[r2SCAN] carborundum (#186), four-layer Shockley stacking fault 4SSF (4,4) on (0001), 4H polytype, Zhdanov numbers counted towards the Si face, repeated every 60 Å (remark: not checked against measurements): calculated bandgap narrowing = 0.499 eV, valence-band offset relative to the perfect crystal (positive when the edge is higher) = 0.039 eV, CBM shift relative to the perfect crystal = -0.459 eV